{"formula": "Li2Pt (10-10) surface", "sg": "P6/mmm", "xc": "r²SCAN", "surface energy σ [J m⁻²]": 0.8}
{"formula": "Mg impurity in Al8Ga28N36", "xc": "VASP (PBE+U)", "level position in the gap, E_t − E_VBM [eV]": 0.3681, "log10 of the capture coefficient for holes [cm³/s]": -4.72, "DLTS signal peak temperature T_p [K]": 150, "emitted photon energy hν [eV]": 2.90}
{"formula": "cesium thallium trichloride", "sg": "Fm-3m", "xc": "r²SCAN+rVV10", "cell volume per atom [A^3/atom]": 34}
{"formula": "K2NaScBr6", "sg": "R3", "xc": "r²SCAN", "cell volume per atom [A^3/atom]": 32}
{"formula": "BaScCu8 (0001) surface", "sg": "R3m", "case": "same facet, different termination", "xc": "r²SCAN", "surface energy σ [J m⁻²]": 0.7}
{"formula": "PbGe(BO3)2", "sg": "R-3", "xc": "r²SCAN", "donor level depth E_C − E_D (hydrogenic model) [meV]": 55.35, "orbit radius of a donor electron in the hydrogenic model [Å]": 8.6, "ε_static (point-charge screening)": 15.6}
{"formula": "La2Ir3Pt (10-11) surface", "sg": "R-3m", "xc": "r²SCAN", "surface energy σ [J m⁻²]": 1.7}
{"formula": "dihafnium sulfide", "sg": "P-3m1", "xc": "r²SCAN", "magnetic moment [μB/atom]": 0.0}
{"formula": "SrSn3S4", "sg": "R3", "xc": "r²SCAN", "calculated density [g/cm3]": 4.35, "energy above the convex hull of competing phases [meV/atom]": 20, "cohesive energy E_c [eV atom⁻¹]": 3.89}
{"formula": "MgZn2-type ThTc2", "xc": "PBE", "calculated density [g/cm3]": 12.16, "energy above the convex hull of competing phases [meV/atom]": -36, "cohesive energy E_c [eV atom⁻¹]": 6.82, "DOS(E_F) [per eV per atom]": 0.84}
{"formula": "silicon containing 10^20 gallium atoms per cm³, grown in a 10^−2 bar hydrogen atmosphere at 1200 °C and then heat-treated at 375 °C", "xc": "VASP (PBEsol with hybrid band edges)", "log₁₀ of the free-hole density n_h in cm⁻³": 20.00, "acceptor level E_A [eV]": 0.0431, "decimal logarithm of the solubility in atoms per cubic centimetre": 20.04, "supersaturation of the dopant [eV]": -0.0254}
{"formula": "Au overlayer on Ir/Pd(111) (+1.1% applied strain)", "xc": "RPBE", "d-band center [eV]": -3.51, "minimum site-exchange energy with the second layer [eV]": 0.80, "electrode potential for dissolution [V]": 1.63}
{"formula": "CsIr2As2", "sg": "I4/mmm", "xc": "r²SCAN+rVV10", "magnetic moment [μB/atom]": 0.0}
{"formula": "thallous phosphate", "sg": "P6_3", "xc": "r²SCAN", "calculated density [g/cm3]": 7.34, "energy above the convex hull of competing phases [meV/atom]": -190, "cohesive energy E_c [eV atom⁻¹]": 4.31}
{"formula": "K3ScBr6", "sg": "R-3", "xc": "r²SCAN+rVV10", "calculated density [g/cm3]": 3.08, "energy above the convex hull of competing phases [meV/atom]": 31, "cohesive energy E_c [eV atom⁻¹]": 3.55}
{"formula": "Ti/BeTe(1 ML)/Si(110)", "xc": "PBEsol", "work of separation (WoS) [J m⁻²]": 1.46}